First-principles data

- ZnO (F-43m), Na substituting for Zn, 1 in 16: HSE06 hybrid DFT computed largest Eg near the Fermi energy 2.540 eV, computed energy separation between the highest filled and lowest empty states 0.000 eV [experiment: undoped ZnO (zinc blende, F-43m): band gap 3.27 eV]
- Zn3In2Se6 (P3m1), neutral Se vacancy (next to 3 In and 1 Zn), 33-atom cell: PBE0 computed largest Eg near the Fermi energy 1.660 eV, computed energy separation between the highest filled and lowest empty states 1.660 eV